Al2SeSCl2 (P-1) / HISS (remark: doubtful: it includes the strain energy of another functional's geometry) / AlSCl–AlSeCl mixing energy (C2/m endmembers as reference) 0.398 meV per atom